Simulation summary

compound  symmetry  theory  remark  mixing energy relative to MgGeTe3 and ZnGeTe3 in the Pm structure [meV atom⁻¹]
ordered Mg0.5Zn0.5GeTe3  Pm  DFT-PBEsol  doubtful: the cell and its end members may not have kept one structure  1.203